When ZrSrSi₃O₉ (space group P6̄c2) is calculated with DFT (r2SCAN), the largest shear thickness coupling k2 is 0.2 %, the largest clamped film e31f is 0.11 C/m² and the largest harvesting figure is 0.16 GPa.